Calculated properties

GGA-PBEsol gives orthorhombic Ag2K2S4Zr in C222, No. 21 (remark: doubtful) a hole mass (harmonic mean over directions) of 1.222 m_e.

LDA predicts that monoclinic Cl6HgPdTl2 in C2/m, No. 12 (remark: doubtful) has a hole mass (harmonic mean over directions) of 1.728 m_e.

rSCAN gives cubic Cl6PdTl2 in Fm-3m, No. 225 (remark: doubtful) a hole mass (harmonic mean over directions) of 2.325 m_e.

SCAN+rVV10 predicts that monoclinic GeO4Sn2Zn in Pm, No. 6 has a hole mass (harmonic mean over directions) of 0.505 m_e.

r²SCAN gives monoclinic Pb4SSe3 in P21/m, No. 11 (remark: doubtful) a hole mass (harmonic mean over directions) of 0.140 m_e.

r2SCAN+D3(BJ) predicts that NaH3O2 in Pbca (remark: doubtful) has a hole mass (harmonic mean over directions) of 6.756 m_e.

optPBE-vdW gives SiSbTe3 in R-3 a hole mass (harmonic mean over directions) of 0.639 m_e, a shear modulus (Hill average) of 11.03 GPa, a Young's modulus (Hill average) of 27.89 GPa, an elastic constant C11 of 55.81 GPa and an elastic constant C12 of 17.71 GPa.

HLE17 predicts that triclinic AsS4Y in P-1, No. 2 (remark: doubtful) has a hole mass (harmonic mean over directions) of 2.172 m_e.

r²SCAN gives triclinic I2PdSe in P-1, No. 2 (remark: doubtful: the gap is so narrow that the bands may be inverted) a hole mass (harmonic mean over directions) of 0.643 m_e.

rev-vdW-DF2 predicts that Bi7SbS12 in Pm has a hole mass (harmonic mean over directions) of 2.059 m_e and an energy of mixing from Sb2S3 and Bi2S3 in the Pnma structure of 0.827 meV/atom.

OFR2 gives Na6TeSeH2 in Fm-3m a hole mass (harmonic mean over directions) of 0.982 m_e and an energy of mixing from Na3TeH and Na3SeH in the Pm-3m structure of 8.090 meV/atom.

HISS gives triclinic PS3Zn in P-1, No. 2 (remark: doubtful) a hole mass (harmonic mean over directions) of 1.022 m_e.